DFT results

Q: What does r²SCAN give for gold(III) bromide in R-3m?
A: The crystal density is 5.942 g/cm^3, the mean NN distance is 2.666 Å, the unit-cell parameter a is 4.131 Å, the unit-cell edge length c is 24.77 Å and the ⟨d_NN⟩ (Au site, 6-fold coordination) is 2.826 Å.

Task: estimate the r2SCAN+D3(BJ)-ATM result for AlVO4 in F-43m.
Answer: static dielectric constant 4.2

Q: What does EAM (force field) give for AgPt in P4/nmm (m/n superlattice, m = 4, n = 4)?
A: The V/N is 15.9 Å³/atom.

Task: estimate the PBEsol+U+D3(BJ) result for Li2HfBr6 in R-3.
Answer: calculated band gap 3.23 eV

Task: estimate the PBEsol result for ZrAuIn in P63/mmc.
Answer: V/N 20.0 Å³/atom

Q: What does LDA give for Cd2Zn4TeSSe4 in P1?
A: The electron band mass is 0.08 m_0.

Task: estimate the r²SCAN result for InGa3P2Sb2 in Pm (-4.5% uniaxial strain along [100], other dimensions held).
Answer: mean NN distance 2.433 Å, distance from phosphorus to the closest atom in its first coordination shell 2.354 Å and maximum first-shell P–neighbour separation r_max 2.496 Å

Task: estimate the AM05 result for CdInGaSe2Te2 in C2 (remark: doubtful: it includes the strain energy of another functional's geometry).
Answer: formation enthalpy -0.45 eV atom⁻¹

Q: What does PBEsol give for CaNiAg in Imma?
A: The electronic density of states near the Fermi level (within about 0.2 eV) is 0.453 states/eV per atom, the shear modulus (VRH average) is 35.30 GPa, the Hill Young's modulus E_H is 92.92 GPa, the ħω_p (directional average) is 3.650 eV, the ⟨ρλ⟩ (orientational average) is 18.45 10⁻¹⁶ Ω m² and the Poisson's ratio (Hill) is 0.316.

Task: estimate the r2SCAN+rVV10 result for ZrNb3Al2C2 in P3m1.
Answer: electronic density of states near the Fermi level (within about 0.2 eV) 0.372 states/eV per atom

Task: estimate the HSE06 result for CV2 in P-3m1 (+2% uniaxial strain along [0001]) (remark: without LO-TO splitting).
Answer: highest optical phonon frequency at Γ 699 cm^-1

Q: What does PBEsol give for vanadium(III) sulfide in R-3c (at 6 gigapascals)?
A: The electronic density of states near the Fermi level (within about 0.2 eV) is 0.408 states/eV per atom.